Simulation summary

m-HfO2, interstitial Ag atom (Ag_i), charge +3, atom: O with 1 Ag at 1.97 Å and 3 Hf at 2.16 to 2.25 Å, 2.0 Å from the defect / HSE06 ΔSCF on r2SCAN geometries (remark: such values missed their lab check) / oxygen 1s core-electron binding energy minus its value at the same site in the defect-free lattice 1.66 eV / O 1s XPS chemical shift vs. the mean of all oxygen sites in the defect-free crystal 1.40 eV
gas-phase dissociative ionization e⁻ + HfCp(NH2)2 → Hf(NH2)2⁺ + Cp + 2 e⁻ / B2GP-PLYP-D3(BJ)//ωB97X-D3(BJ) (remark: not checked against measurements) / thermochemical threshold E_th(0 K) 10.67 eV
amorphous InGaZnO4 of low density (4.75 g/cm³), O atom (bonded to 1 In, 1 Ga and 2 Zn at 1.88 to 2.29 Å), defect-free, quenched sample 1 / HSE06 on r2SCAN geometries (remark: such values missed their lab check; a learned potential made the glass) / C_Q(¹⁷O) -3.48 MHz
OH-terminated disordered RuO2 layer on Ru(0001) at 3.8 OH/nm², modelling native ruthenium oxide, reaction O-H* + Ru(tmm)(CO)3 → O-Ru(CO)3(tmm·H)* (Ru(tmm)(CO)3 = tricarbonyl(trimethylenemethane)ruthenium) at a full inhibitor layer of (dimethylamino)trimethylsilane (bound by SiMe3(NMe2) + H* → SiC3H9* + C2H7N; 2.5 per nm²), less one molecule per cell,, 1.57 nm² of surface per supercell / r2SCAN+rVV10 (remark: not checked against measurements; one patch of a glass that a learned potential made; other bonds change too) / transition-state energy referenced to the reactants at infinite separation 0.57 eV / activation energy E_a referenced to the adsorbed state 1.28 eV / transition-state energy difference between the inhibited and uninhibited surfaces (inhibited − uninhibited, each at its best site) 0.66 eV / reaction energy before product desorption, relative to the separated reactants -0.31 eV
HfF4 adsorbed on β-Si3N4(0001) with 6.0 F and 6.0 NH per nm², coverage 0.67 per nm², intact / r2SCAN+rVV10 / Bader net charge on the adsorbed molecule or its fragments -0.02 e / adsorption-induced vacuum level shift 0.44 eV
Ga-doped wurtzite Al0.83Sc0.17N with Ga on 50% of cation sites, zero external stress, random alloy modelled by one Ga24Al16Sc8N48 SQS / r2SCAN+rVV10 / CN_eff(Ga) 4.0 / average first-shell bond length of Ga 1.951 angstrom / CN_eff(Al) 4.0 / average first-shell bond length of Al 1.899 angstrom / CN_eff(Sc) 4.0 / average first-shell bond length of Sc 2.068 angstrom
one H sitting in an O vacancy of amorphous In-Zn oxide having In:Zn = 1:1, E_F at the CBM, chemical potentials referenced to ½O2 and ½H2 / HSE06 (remark: a learned potential made the glass; not checked against measurements; some of its traps are shallow in r2SCAN, and may ionise in a larger cell) / σ(E_f) over sites, q = -1 0.75 eV
aqueous [Ni(CH2N5)(H2O)5]⁺, octahedral, triplet, ligand bound by 1 ring N; ligand, in any protonation state: 5-aminotetrazolate / B3LYP-D4/C-PCM with no outer waters / r(Ni–N_ring) 2.037 angstrom / shortest nickel–water bond length 2.097 angstrom / longest Ni–O(aqua) distance 2.114 angstrom
the gas-phase reaction Ti(NHMe)(NMe2)3 → Ti(NMe2)3 + NHMe / PBE0-D3(BJ) / d_reactant(Ti-N), leaving ligand 1.913 angstrom / cumulative Wiberg-Mayer bond order of the leaving ligand to the remaining fragment 0.94 / inverse compliance constant of the breaking bond 289 N/m / Bader charge of the leaving ligand in the reactant -0.56 e / vertical bond dissociation energy, electronic energy only 380 kJ/mol
intermetallic Ni2Al3 [P-3m1], randomly placed Al atoms on Ni sites, 3.0 defects per 100 lattice sites, i.e. 8% of the Ni sublattice / r2SCAN on PBEsol geometries / N(E_F) 0.23 states/(eV atom)
hydrogen-covered silicon (001) 2×1 surface, reaction Si2H6(g) + H* → Si2H5* + H2(g) (exchange with a surface group; the molecule's Si atom gives one of its own H atoms to the leaving group, and takes the surface's) at a surface Ge atom next to Si, slab model with a 2.36 nm² lateral cell / RPBE//r2SCAN+rVV10 (remark: not checked against measurements) / E_a (relative to the adsorbed state) 1.90 eV / apparent barrier referenced to separated reactants 2.29 eV / reverse barrier from the adsorbed products 2.18 eV / overall energy barrier including desorption (largest rise from any state to a later one) 2.29 eV
Ta2N [P-31m], Sn migration by the vacancy mechanism, on Ta's site, paired with a vacancy of Ta / optB86b-vdW on r2SCAN geometries (remark: not checked against measurements; activation energies built on it missed their lab check) / activation energy for migration within the (001) plane 4.06 eV / upper-bound activation energy for migration in three dimensions 4.45 eV / highest saddle-point energy for solute jumps, relative to the most stable solute–vacancy pair 1.09 eV
bare (110)-oriented molybdenum surface, Hf atom (in C6H18HfN3; bonded to 3 N, and to 2 Mo of the surface) of the adsorbed product of the step Hf(NMe2)4 → Hf(NMe2)3* + NMe2*, adsorbate coverage of 0.89 per nm² / PBEsol ΔSCF on r2SCAN+rVV10 geometries (remark: not checked against measurements; the product may have lower forms; less sure for a transition metal in a compound) / core-level Hf 4f7/2 binding-energy shift (relative to Hf bonded to 4 N in gaseous Hf(NMe2)4, after adding the adsorbate-free surface's work function) -0.41 eV
180° domain wall on the (010) plane of Pca2_1 Hf0.5Zr0.5O2, with the tetragonal pattern reversed and the polar layers in register, which is locally Pbca, cations ordered in planes that alternate along c / r2SCAN+rVV10 (remark: not checked against measurements) / σ_DW -30.5 mJ/m² / DW motion barrier, whole wall one step, O crossing the cation plane 211.0 mJ/m² / field that removes the barrier for the whole wall to move at 0 K (with oxygen crossing the cation plane) 14 MV/cm / change in P across the wall, with O moving through the cation plane 134.4 μC/cm² / dilation across the domain wall -3 pm
substitutional Sc on the Mo site in freestanding 2H-MoS2 monolayer / HSE06 (remark: a lower bound, as the guest's own compounds aren't counted; not checked against measurements) / neutral defect formation energy under Mo-rich conditions, with μ_Sc referenced to hcp Sc 0.71 eV / neutral defect formation energy under S-rich conditions, with μ_Sc referenced to hcp Sc -2.21 eV
perovskite-type SrTiO3 in which lanthanum replaces 2 of the strontium atoms and scandium replaces 2 of the titanium atoms in 8 formula units, monoclinic Cc, single special quasirandom structure at zero stress, pseudocubic axes a ≤ b ≤ c / LDA (remark: not checked against measurements; its symmetry isn't settled; omits the quantum motion that keeps real SrTiO3 non-polar; includes local shifts around the defects) / site-averaged Ti polar displacement δ_a 0.046 angstrom / polar displacement parallel to b averaged over titanium sites 0.046 angstrom / mean Ti polar displacement along the c axis 0.067 angstrom
interstitial O at the coincidence interface of tetragonal MoSi2(110) with TiN(001), Γ = 1/1.06 atoms/nm², 6:12 interface supercell, twisted by 1.7°, TiN lattice strained 2.7% and -3.8% / PBEsol (remark: the same calculation in r2SCAN missed its lab check; an idealized interface, with no sites tried inside the TiN) / Δ(2γ_int) per solute atom in the Rice-Wang model, solute on the MoSi2 fracture surface (negative = embrittling) -1.27 eV
water attack on cluster-modeled SiO2 (Si(OH)3-OSi(OH)F2) with Si-O bond rupture in aqueous solution, microsolvated by 3 additional waters, in pure water, associative channel / LC-ωPBE-D3(BJ)/SMD//B3LYP-D4 (remark: this method missed its lab check) / Gibbs free energy of activation ΔG‡ at 25 °C for the greatest climb from the reactants or any previously reached minimum 67.7 kJ/mol / log10 of the Eyring rate constant per bond (s⁻¹) in pure water at 25 °C 0.9
intermetallic Mg3Pt [P63/mmc], r2SCAN-relaxed structure / HSE06 + Boltzmann transport with a constant relaxation time (remark: the same calculation in r2SCAN missed its lab check on Hall coefficients for a constant mean free path; a component's sign depends on the scattering that is assumed) / ordinary R_H (B ∥ a, B → 0, 295 K) 0.659 ×10⁻¹⁰ m³/C / ordinary Hall resistivity per unit field ρ_H/B at 295 K for weak B along c (negative for electron-like conduction) 2.16 ×10⁻¹⁰ m³/C / directional mean of the ordinary Hall coefficient for ω_cτ ≪ 1 at 295 K (R_H < 0 for electrons) 1.16 ×10⁻¹⁰ m³/C
aqueous conversion of [CaF(OH)(H2O)6] (distorted square antiprismatic, singlet) to [CaF(OH)(H2O)5] (capped trigonal prismatic, singlet), balanced with H2O(l) / PBE0-D3(BJ)/SMD//B3LYP-D4 with no outer waters (remark: not checked against measurements) / standard-state Gibbs free energy change (25 °C) -5.5 kJ/mol
rs-AlN with 8.33 cation% La, zero external stress, random alloy modelled by one Al44La4N48 SQS / HSE06 on r2SCAN+rVV10 geometries (remark: not checked against measurements) / highest occupied level relative to that of the wurtzite phase, aligned at the anions 0.26 eV / ΔE_c relative to wurtzite (anion-aligned) -0.34 eV
gas-phase reaction Hf(CH3)2Cp2 + Si(OH)(CH3)(OSiH3)2 → Hf(OSi(CH3)(OSiH3)2)(CH3)Cp2 + CH4, second reactant: a molecular model of a silanol beside a methyl; surface modeled: a low-k organosilicate / ωB97X-D3(BJ) / Δ‡S at 298 K and 1 bar (singlet PES, referenced to separated reactants) -238.7 J/(mol K) / ΔZPVE from the separated reactants to the singlet TS 5.5 kJ/mol
freestanding ZrO2 membrane with (111) faces and 10 cation layers, derived from the polar oIII polymorph (Pca2_1), P along c, adsorption of 1 OH⁻ on the P+ surface and 1 H⁺ on the P− surface per 46 Å² / r2SCAN+rVV10 (remark: not checked against measurements) / cation Bader charge averaged over cation layer 7 (layer 1 at the positive polar face) 2.68 e / cation Bader charge averaged over cation layer 8 (layer 1 at the positive polar face) 2.68 e / cation Bader charge averaged over cation layer 9 (layer 1 at the positive polar face) 2.68 e / cation Bader charge averaged over cation layer 10 (layer 1 at the positive polar face) 2.65 e
bare (110)-oriented tungsten surface, C atom (bonded to 3 H and C; one of 3 alike) of intact adsorbed (2,4-dimethylpentadienyl)(ethylcyclopentadienyl)ruthenium, adsorbate coverage of 0.88 per nm² / r2SCAN on r2SCAN+rVV10 geometries (remark: partly dissociated, with a bond stretched by over 18%) / Bader atomic charge q(C) in the electronic ground state 0.06 e / Bader charge of C with the core hole (hole charge included) -1.11 e / adsorbate Bader electron gain in the core-hole state (overstates charge transfer) 0.67 / spread of initial-state C 1s binding-energy shifts over like sites (maximum minus minimum) 0.45 eV
amorphous Al2O3 with a surface OH density of 7.2 nm⁻², surface O atom (bonded to 3 Al; accepting an H bond from O; 2.9 Å below the adsorbate-free surface's top heavy atom) beside intact adsorbed Al(NMe2)3, adsorbate coverage of 0.90 per nm² / r2SCAN on r2SCAN+rVV10 geometries (remark: one small patch, and a learned potential made the glass; the surface is metastable, as it has a lower form; at best metastable, as a reacted form is lower; a bond of the surface opens) / Bader atomic charge q(O) in the electronic ground state -1.63 e / Bader charge of O with the core hole (hole charge included) -0.94 e
Rh [Fm-3m], free-standing 0.76 nm thick (100) film, 4 atomic layers, with 6.9 O atoms/nm² adsorbed in an ordered layer on the top face, 300 K, current along [001] / PBEsol on rescaled r2SCAN geometries (remark: not checked against measurements) / Sharvin conductance per unit width 14.7 G₀/nm / Sharvin conductance per unit area 1.50 ×10¹⁵ S/m² / bulk-normalized ballistic conductance per area 0.628 / bulk-normalized conductivity (CRTA, same τ as bulk) 0.350
amorphous Ga-Zn mixed oxide with a molar Ga-to-Zn ratio of 5:1, Ga atom (bonded to 5 O; 3.11 Å from the defect) at interstitial H (charge -1; as a hydroxyl; nearest metals Ga at 2.3 Å, Zn at 2.8 Å, Ga at 3.0 Å, Ga at 3.1 Å and Ga at 3.1 Å) / LAK on r2SCAN geometries (remark: such values missed their lab check; a learned potential made the glass; metals trap two of the electrons, and in HSE06 such forms are almost never as stable as charge +1; the sign means little, as η is near 1) / ⁷¹Ga NMR quadrupolar coupling parameter C_Q 13.8 MHz
gas-phase dissociation Cp → C5H4 (SMILES [C]1C=CC=C1) + H, parent molecule: cyclopentadienyl radical / PBE0-D3(BJ)//ωB97X-D3(BJ) (remark: not checked against measurements) / bond strength (BDE, 0 K) 4.70 eV
scission of surface-bound Al(CH3)Cl2 into surface-bound AlCl2 and CH3 on the Al/Ni termination of NiAl(110) / optB88-vdW//rev-vdW-DF2 (remark: this method puts whole depositions too far uphill) / ΔE_rxn (species adsorbed separately) 0.58 eV
gas-phase protolysis Ni(CH2CHCH2)Cp + HI → Ni(CH2CHCH2)I + CpH / PBE0-D3(BJ)//ωB97X-D3(BJ) (remark: the same calculation in ωB97M-V missed its lab check on transition metals' reaction enthalpies) / reaction enthalpy ΔH_r (298 K) 20.9 kJ/mol
two-atom system of uncharged Si and Ti in free space, lowest electronic state found, unrestricted calculation / scalar-relativistic r2SCAN / ⟨S²⟩ at 1.6 Å 2.01 / ⟨S²⟩ at 1.8 Å 2.02 / ⟨S²⟩ at 2 Å 2.15
Sn-doped polar orthorhombic (Pca2_1) Hf0.5Zr0.5O2 with Sn on 6.25% of the cation sites and uncompensated vacancies on 3.12% of the O sites, no applied stress, one quasirandom Hf15Zr15Sn2O62 supercell, single-domain homogeneous reversal, Pbcm-mediated, O crossing from one side of the cation planes to the other / PBEsol (remark: not checked against measurements) / activation barrier for ferroelectric switching 130.4 meV per formula unit / relative energy of the reversed state (initial state = 0, dopants not redistributed) 1.8 meV per formula unit / spontaneous polarisation along c, taken as half the switched charge 65.7 μC/cm²